Calculated properties

Ru(0001)-p(2×2)-O (θ = 1/4, hcp sites), O atom (bonded to S, and to Ru of the surface) of intact adsorbed SOCl2, coverage 0.99 per nm²; PBEsol ΔSCF on r2SCAN+rVV10 geometries (remark: at best metastable, as a reacted form is lower); E_B(O 1s) (E_F = 0, calibrated to one experimental line): 531.84 eV
clean (010) surface of β-Ga2O3, surface O atom (bonded to 2 Ga, and to Si of the adsorbate; level with the adsorbate-free surface's top heavy atom) beside reacted Si2H6 (split into H5Si2 (on O) and H (on Ga)), coverage 0.73 per nm²; r2SCAN ΔSCF on r2SCAN+rVV10 geometries (remark: its lab check passed, but had no case like this; the surface is metastable, as it has a lower form; other products may be lower); O 1s BE (vs. E_vac of the adsorbate-free surface, one-point calibration to experiment): 537.44 eV; ΔE_B(O 1s) relative to the substrate line: 1.10 eV; O 1s XPS shift due to initial-state effects, measured from the substrate's own peak: 0.84 eV; final-state relaxation term in BE(O 1s) − BE(substrate O 1s): 0.26 eV
bare wurtzite ZnO(10-10) surface, surface O atom (bonded to H and 3 Zn; 0.1 Å below the adsorbate-free surface's top heavy atom) beside reacted acetylacetone (enol) (split into C5H7O2 (on Zn) and H (on O)), coverage 0.75 per nm²; PBEsol ΔSCF on r2SCAN+rVV10 geometries (remark: other products may be lower); O 1s BE (vs. E_vac of the adsorbate-free surface, one-point calibration to experiment): 537.51 eV; ΔE_B(O 1s) relative to the substrate line: 1.89 eV
clean (-111) face of ZrO2 in the monoclinic phase, surface O atom (bonded to 3 Zr, and to Al of the adsorbate; 0.5 Å below the adsorbate-free surface's top heavy atom) beside intact adsorbed AlMe2(OiPr), coverage 0.75 per nm²; HSE06 ΔSCF on r2SCAN+rVV10 geometries (remark: its lab check passed, but had no case like this); O 1s BE (vs. E_vac of the adsorbate-free surface, one-point calibration to experiment): 535.62 eV; ΔE_B(O 1s) relative to the substrate line: 0.45 eV